Computed values

Formula	Case	Method	Remark	log10 of the reactive sticking coefficient at 300 °C, neglecting site blocking by the layer
HCOOH* → HCOO* + H* on ethylbenzene-precovered Mo(110) (1.7 molecules/nm²)	1.75 nm² cell, PhEt: ethylbenzene	harmonic transition-state theory on r2SCAN+rVV10//rev-vdW-DF2	the same calculation in rev-vdW-DF2 missed its lab check on clean surfaces' barriers; the search may have missed a lower arrangement of the layer; any barrier to entering the layer is left out	0.0
reaction Ru(PhEt)(chd)* → Ru(chd)* + PhEt* on Ru(0001) precovered with 5.0 H per nm²	1.59 nm² cell, PhEt: ethylbenzene, chd: 1,3-cyclohexadiene	harmonic transition-state theory on optB88-vdW//rev-vdW-DF2	the same calculation in rev-vdW-DF2 missed its lab check on clean surfaces' barriers; the search may have missed a lower arrangement of the layer; the path may rise further; any barrier to entering the layer is left out; only an estimate, as no saddle converged; may be too fast, as any rise to the separated fragments isn't counted	0.0